DFT results

Task: estimate the r²SCAN+rVV10 result for orthorhombic Co3Ni2Ge2Si3 (space group Cmmm, no. 65).
Answer: net moment 0.26 μB/atom